Computed values

| Formula | System | Theory | Remark | Transition level above valence band of 4H-SiC (-2/-3) [eV] |
|---|---|---|---|---|
| Si vacancy near the SiO2/4H-SiC(0001) and (000-1) interfaces | 0.7 Å into the 4H-SiC from interface 1, the Si face, (0001), of 4H-SiC against SiO2, at a site bonded to 3 C + 1 O | r²SCAN | one site in one model; not converged with the cell's size; the same calculation in HSE06 missed its lab check | 2.46 |